Simulation summary

Calculations on an interstitial H atom (H(i)) in Ca2Al2Sn2O9 [Pbcn] (optimal growth conditions for forming the defect) with r²SCAN with HSE06 band edges (remark: further charges may be stable) yield a formation energy with Fermi level at valence band top (charge +1) of -2.24 eV and a formation energy with Fermi level at valence band top (charge -1) of 7.00 eV.